Simulation summary

one Ag interstitial in phosphorus-doped silica glass with one P per eight Si, ε_F = E_g/2, referenced to the VBM / r2SCAN meta-GGA (remark: not checked against measurements; the glass is a bond-switching model) / energetically favored charge state 1 e
ZnSe (F-43m), interstitial Cu at the Zn core of the 30° Shockley partial, Burgers vector 1/6⟨112⟩, line along ⟨110⟩, glide plane (111), core structure: glide set, unreconstructed, one defect per 16.0 Å of line / HSE06 on r²SCAN geometries (remark: not checked against measurements) / stable q (core site, E_F − E_V = E_g/2) 1 e / equilibrium charge state q in the bulk for E_F = E_VBM + E_g/2 1 e
added Co atom in a-Al₂SiO₅, ε_F = E_g/2, referenced to the VBM / r2SCAN meta-GGA (remark: not checked against measurements; a learned potential made the glass) / energetically favored charge state 2 e
interstitial Y atom in hydrogenated amorphous silicon containing 10 at.% hydrogen, ε_F = E_g/2, referenced to the VBM / r²SCAN+rVV10 on r²SCAN geometries (remark: not checked against measurements; a learned potential made the glass) / energetically favored charge state 1 e
cubic gallium phosphide (F-43m), substitutional S on the P site at the Ga-core 30° Shockley partial, Burgers vector 1/6⟨112⟩, line along ⟨110⟩, glide plane (111), core structure: glide set, with its core atoms paired along the line, one defect per 15.4 Å of line / HSE06 on r²SCAN geometries (remark: not checked against measurements) / stable q (core site, E_F − E_V = E_g/2) 1 e / equilibrium charge state q in the bulk for E_F = E_VBM + E_g/2 1 e
added Rh atom in a-GeO₂, ε_F = E_g/2, referenced to the VBM / r2SCAN meta-GGA (remark: not checked against measurements; a learned potential made the glass) / energetically favored charge state 1 e
cubic zinc sulfide (F-43m), Cu_Zn at the perfect screw dislocation, Burgers vector 1/2⟨110⟩, line along ⟨110⟩, core structure: shuffle set, in the middle of a six-membered ring, one defect per 15.2 Å of line / HSE06 on r²SCAN geometries (remark: not checked against measurements) / stable q (core site, E_F − E_V = E_g/2) -1 e / equilibrium charge state q in the bulk for E_F = E_VBM + E_g/2 -1 e / charge transition level ε(0/-1) at the dislocation core, relative to the bulk VBM 1.38 eV / 0/-1 charge-state transition energy in the bulk crystal, away from the dislocation, referenced to the bulk valence band edge 1.05 eV
added Ga atom in a-Ta₂O₅, ε_F = E_g/2, referenced to the VBM / HSE06 on r²SCAN geometries (remark: not checked against measurements; a learned potential made the glass) / energetically favored charge state 3 e